Calculated properties

| crystal | symmetry | system | theory | remark | result |
|---|---|---|---|---|---|
| perovskite modification of BaZrO3 | - | fully relaxed, I4/mcm, pseudocubic setting, a ≤ b ≤ c | LDA | the same calculation in r2SCAN+rVV10 missed its lab check | soft-mode frequency ωs in the a direction 112 cm^-1; b-axis soft-mode frequency 112 cm^-1; soft TO mode frequency for E ∥ c 124 cm^-1; fractional soft-mode contribution to ε_ion along a 0.55; proportion of the ionic dielectric response along b arising from the soft phonon 0.56; ratio of the soft-mode dielectric strength to the ionic permittivity along c 0.48 |
| elementary step SiHOC(CH3)(CHC(CH3)(O))* → SiOC(CH3)(CHC(CH3)(O))* + H* over the Mo(111) slab | - | - | rev-vdW-DF2 | the barrier may be far too high, as the path may not begin at the reactant's lowest pose | TS Si···H distance (bond cleavage) 1.76 Å; ν‡ (magnitude of the imaginary frequency, fixed slab) 384 cm^-1; net Bader charge of the adsorbate at the transition state -1.52 e; E_ZPE(TS) − E_ZPE(IS) -0.05 eV |
| titanium-doped Hf0.5Zr0.5O2, monoclinic P21/c polymorph, 6.25% cation-site doping | - | cell and ions relaxed to zero stress, single Hf15Zr15Ti2O64 SQS cell | HSE06 | not checked against measurements | min(apc, bpc, cpc) 5.119 Å; intermediate pseudocubic lattice parameter 5.165 Å; longest pseudocubic lattice parameter 5.304 Å |
| oxygen vacancy with incorporated hydrogen near the interface of amorphous SiO2 on amorphous InGaZnO4, model 2 | - | a-SiO2 side of interface 2, d = 5.7 Å | r²SCAN | one site in one model; the passivant doesn't stay bonded at the defect; its depth differs with its charge; the same calculation in HSE06 missed its lab check | ε(+3/+1) − E_VBM, a-InGaZnO4 0.82 eV |
| gaseous IrF2Cl⁻ | - | doublet, anion of: chlorodifluoroiridium | ωB97X-D3(BJ) | a ground state's spin is unsure | harmonic vibrational frequency of mode 1 of 6 (ascending order) 96 cm^-1; harmonic vibrational frequency of mode 2 of 6 (ascending order) 144 cm^-1; harmonic vibrational frequency of mode 3 of 6 (ascending order) 220 cm^-1; harmonic vibrational frequency of mode 4 of 6 (ascending order) 383 cm^-1; harmonic vibrational frequency of mode 5 of 6 (ascending order) 551 cm^-1; harmonic vibrational frequency of mode 6 of 6 (ascending order) 577 cm^-1 |
| polar o-phase (Pca21) Hf0.5Zr0.5O2 (011) film with 8 layers of metal ions and vacuum on both sides | - | polar axis c, Hf and Zr in alternate planes, with 1 × (O²⁻ added on the positive face and O²⁻ taken off on the negative face) per 37 Å² cell | LDA on r²SCAN+rVV10 geometries | not checked against measurements; includes the effect of the field from its faces' net charge; it may have no barrier to the lower form; rough, as the bare film leaves this phase; only metastable | energy of the modified slab minus that of the bare slab, per pair of charges added to the faces 1.831 eV |
| wurtzite GaN alloyed with Gd at 33.3% of the cation sites | - | (0001) film, εxx = εyy = +3%, single SQS cell (Ga32Gd16N48) | HSE06 on r²SCAN+rVV10 geometries | this method missed its lab check; 4f levels left out | calculated band gap (counting any defect levels) 2.60 eV |
| polar orthorhombic Hf0.5Zr0.5O2 whose cation sites are 6.25% Y and 3.12% Ti, with 1.56% of the O sites vacant to compensate | - | fully relaxed, one Zr15Hf14Y2TiO63 SQS, uniform switching through the tetragonal P4_2/nmc structure | r²SCAN+rVV10 | this method missed its lab check; real films switch at far lower fields | theoretical intrinsic coercivity from the steepest slope of the polarization-reversal path, forward 9.7 MV/cm; intrinsic coercive field from the maximum slope of the switching path, backward 10.2 MV/cm |
| zinc-blende InP | F-43m | interstitial Ta | r²SCAN+rVV10 | this charge state isn't settled | Bader charge on Ta for defect charge state q = +5 1.62 e; Bader charge on Ta for defect charge state q = +2 1.20 e; Bader charge on Ta for defect charge state q = +1 1.07 e |
| the gas-phase reaction [CuMe]2 → 2 CuMe | - | - | PBE0-D3(BJ) | not checked against measurements | dissociation enthalpy at 298 K 106.5 kJ/mol; reaction entropy at 298 K and 1 bar 118 J/(mol K) |
| Si vacancy near the interface of SiO2 on Si(001) under 1.5% biaxial tension | - | 2.1 Å into the Si from interface 1, at a site bonded to 4 Si | HSE06 | one site in one model; the defect moves or rebonds away from this site; includes a wider rearrangement of the stack; this method missed its lab check | U_eff (q = +1) -0.14 eV |
| Si dangling bond backed by two C and one N near the nitrided SiO2/4H-SiC(11-20) interface | - | 0.6 Å into the 4H-SiC from interface 2, total charge 0, reaction: Si• + NH3 → Si-NH2 + H | r²SCAN + transition-state theory with a kT/h prefactor | one path at one site in one model; the bonds that change differ from those named; not checked against measurements | log10 of the ZPE-corrected forward rate constant in s⁻¹ at 125 °C -6.2; log10 of the ZPE-corrected forward rate constant in s⁻¹ at 400 °C 1.9; decadic logarithm of the ZPVE-corrected rate constant of the reverse reaction in s⁻¹ at 125 °C 4.7; decadic logarithm of the ZPVE-corrected rate constant of the reverse reaction in s⁻¹ at 400 °C 8.3 |